## V5Ge3 (vanadium germanide) [I4/mcm], (1 0 0) slab, outermost layer V, subsurface Ge
r2SCAN results
work function: 3.5 eV

## rocksaline MgMoN2, neutral N vacancy defect, N-rich
r2SCAN results
formation energy: 3.7 eV

## Sc2TeS2 [Immm], substitutional Cl impurity at the S site
HSE06 results
remark: further charges may be stable
transition level above valence band (+1/0): 1.50 eV
transition level below conduction band (+1/0): 0.03 eV

## Ge8Te7Se [R3m], (11-20) surface, ending in half a plane of Ge2Te4 over Ge
r²SCAN+rVV10 results
calculated gap at face: 0.43 eV